Computed values

| Compound | Space group | System | Theory | Surface energy [J/m²] |
|---|---|---|---|---|
| Fe6Co | R-3m | (10-11) surface | r2SCAN | 2.8 |